First-principles data

NiSi in Pnma, no. 62, Ti solute, chemical potentials bounded by the elemental phases or spontaneous vacancy formation, competing compounds not considered by optB86b-vdW on r2SCAN geometries (remark: the same calculation in r2SCAN missed its lab check; this route is in doubt) -> Ni-rich equilibrium activation enthalpy of diffusion via V_Ni, with its most stable site as the zero of energy 5.48 eV, Q (V_Ni mechanism, equilibrium, Si-rich, from the most stable site) 2.83 eV
NiAl in Pm-3m, no. 221, Zn solute, chemical potentials bounded by the elemental phases or spontaneous vacancy formation, competing compounds not considered by optB86b-vdW on r2SCAN geometries (remark: the same calculation in r2SCAN missed its lab check; this route is in doubt) -> Ni-rich equilibrium activation enthalpy of diffusion via V_Ni, with its most stable site as the zero of energy 5.53 eV, Q (V_Al mechanism, equilibrium, Ni-rich, from the most stable site) 2.62 eV, Q (V_Ni mechanism, equilibrium, Al-rich, from the most stable site) 2.50 eV, Al-rich equilibrium activation enthalpy of diffusion via V_Al, with its most stable site as the zero of energy 3.84 eV